{"formula": "wurtzite GaN", "sg": "P63mc", "case": "As on N's site next to As on N's site, charge +1, spin 1/2, about Cs symmetry, nucleus: Ga with 4 N at 1.95 to 1.96 Å, 3.31 Å from the atom with the most spin, mean of 2 alike", "xc": "PBEsol on HSE06 geometries", "⁶⁹Ga quadrupolar coupling constant CQ [MHz]": 5.09, "N↑ − N↓ in the atom's Voronoi cell [electrons]": 0.001}